Simulation summary

1. chalcopyrite InAlAs2 (211): r²SCAN E_surf 0.87 J m-2
2. Ag2HgSnSe3S in Cm, (11-1) surface: r2SCAN+rVV10 (remark: perhaps lowered by a distortion) E_surf 0.40 J m-2